First-principles data

Task: estimate the DFT-PBEsol result for the Mg-Hg-Rh-Ni compound Mg3HgRhNi (C2).
Answer: vL (polycrystal) 3.888 km s⁻¹, shear sound speed (polycrystalline) 2.001 km s⁻¹ and θD from the mean sound velocity 256.6 K

Q: What does DFT-PBEsol give for GaAl2InAs2Sb2 (Pm)?
A: The vL (polycrystal) is 4.443 km s⁻¹, the shear sound speed (polycrystalline) is 2.454 km s⁻¹ and the θD from the mean sound velocity is 271.3 K.

Task: estimate the PET-OMAD-S (machine-learned potential) result for CsCl-type PdCa.
Answer: vL (polycrystal) 3.808 km s⁻¹, shear sound speed (polycrystalline) 1.790 km s⁻¹ and θD from the mean sound velocity 218.0 K

Task: estimate the DFT-PBEsol result for the Sc-Ru-Ir compound Sc2RuIr (P4/mmm).
Answer: vL (polycrystal) 5.281 km s⁻¹, shear sound speed (polycrystalline) 2.816 km s⁻¹ and θD from the mean sound velocity 371.5 K